Simulation summary

r²SCAN predicts that Mg5CuAg2 (No. 55) has a states at the Fermi level of 0.30 per eV per atom.

r²SCAN gives CuGaCr4Se8 (No. 216) a states at the Fermi level of 0.012 per eV per atom.